Calculated properties

According to LAK, La2YGa3N6 (space group C2) (remark: doubtful: it includes the strain energy of another functional's geometry) has an enthalpy of mixing ΔH_mix from the P3121 end members LaGaN2 and YGaN2 of 3.935 meV/atom.